Calculated properties

Calculations on an F atom (bonded to Nb; accepting an H bond from O; one of 5 alike) of intact adsorbed NbF5 on hydroxylated α-Al2O3(0001) termination with 15.3 μ-OH/nm² (surface coverage 0.73 nm⁻²) with r2SCAN on r2SCAN+rVV10 geometries (remark: a bond of the surface opens; less sure, as electrons probably drifted into a level that the hole pulls down) yield an atoms-in-molecules (AIM) charge on F with the core vacancy present and its charge counted of 0.03 e and a gain in QTAIM electron population of the adsorbate due to the core hole (exaggerates the charge transfer) of 0.17.